Calculated properties

AMSET without the carriers' screening of phonons (r²SCAN's bands fitted to HSE06's, with spin-orbit coupling) gives KAgSe in P4/nmm a share of polar phonons in the pure crystal's scattering of holes at 600 K of 99 %, a ratio of the best axis's peak power factor with holes at 600 K by AMSET to the worst axis's at that doping of 88.6, a peak power factor with holes at 600 K by AMSET along the best axis of 8.5 μW/(cm K²), a conductivity with 10¹⁹ holes per cm³ at 600 K by AMSET of 5 S/cm and a mobility with 10¹⁹ holes per cm³ at 600 K by AMSET of 3 cm²/(V s).
AMSET without the carriers' screening of phonons (r²SCAN's bands fitted to HSE06's, with spin-orbit coupling) gives Al2Te3 in #9 a share of polar phonons in the pure crystal's scattering of holes at 600 K of 92 %, a ratio of the best axis's peak power factor with holes at 600 K by AMSET to the worst axis's at that doping of 8.7, a peak power factor with holes at 600 K by AMSET along the best axis of 11.6 μW/(cm K²), a conductivity with 10¹⁹ holes per cm³ at 600 K by AMSET of 13 S/cm and a mobility with 10¹⁹ holes per cm³ at 600 K by AMSET of 8 cm²/(V s).
AMSET without the carriers' screening of phonons (r²SCAN's bands fitted to HSE06's, with spin-orbit coupling) gives ilmenite-type BiNaO3 a share of polar phonons in the pure crystal's scattering of holes at 600 K of 88 %, a ratio of the best axis's peak power factor with holes at 600 K by AMSET to the worst axis's at that doping of 2.7, a peak power factor with holes at 600 K by AMSET along the best axis of 1.6 μW/(cm K²), a conductivity with 10¹⁹ holes per cm³ at 600 K by AMSET of 0.00 S/cm and a mobility with 10¹⁹ holes per cm³ at 600 K by AMSET of 0.0 cm²/(V s).
AMSET without the carriers' screening of phonons (r²SCAN's bands fitted to HSE06's, with spin-orbit coupling) predicts that ZnGaAsS in R3m has a share of polar phonons in the pure crystal's scattering of holes at 600 K of 94 %, a ratio of the best axis's peak power factor with holes at 600 K by AMSET to the worst axis's at that doping of 18.0, a peak power factor with holes at 600 K by AMSET along the best axis of 19.1 μW/(cm K²), a conductivity with 10¹⁹ holes per cm³ at 600 K by AMSET of 62 S/cm and a mobility with 10¹⁹ holes per cm³ at 600 K by AMSET of 39 cm²/(V s).